First-principles data

HSE06 on r2SCAN geometries predicts that an O atom (of a hydroxyl; neighbours Ga at 1.91 Å (which has 5 O), In at 2.31 Å (3 O); H at 0.967 Å; 0.97 Å from the defect) at interstitial H (charge -1; as a hydroxyl; nearest metals Ga at 2.4 Å, In at 2.6 Å, Ga at 2.7 Å, Ga at 2.9 Å and Zn at 3.1 Å) in non-crystalline InGaZnO4 formed by cooling at 3 kelvin per picosecond (remark: such values missed their lab check; a learned potential made the glass; metals trap two of the electrons, and in HSE06 such forms are almost never as stable as charge +1; the sign means little, as η is near 1) has a quadrupole coupling C_Q of ¹⁷O of -7.13 MHz and a field-gradient asymmetry η of 0.98.